r²SCAN on HSE06 geometries run on cubic diamond (carbon), Mg on a lattice site neighboring B on a lattice site, charge 0, spin 1/2, about Cs symmetry, nucleus: C with 3 C at 1.48 to 1.50 Å and 1 Mg at 1.87 Å, 2.92 Å from the atom with the most spin, mean of 2 alike (remark: in a test radical the isotropic part was over 25% off the all-electron value) finished: carbon-13 contact hyperfine coupling = 20.1 MHz, dipolar ¹³C hyperfine coupling constant T (A∥ = a_iso + 2T) = 11.6 MHz
DD-PBE0 on HSE06 geometries run on 4H-SiC in P63mc, Sc on Si's site next to interstitial C, 4H polytype, charge -2, spin 1/2, on the quasi-cubic site of Si, about Cs symmetry, nucleus: C with 4 Si at 1.87 to 1.90 Å, 3.04 Å from the atom with the most spin, mean of 2 alike finished: carbon-13 contact hyperfine coupling = 20.7 MHz, dipolar ¹³C hyperfine coupling constant T (A∥ = a_iso + 2T) = 1.12 MHz, Voronoi spin population of the atom = 0.013 electrons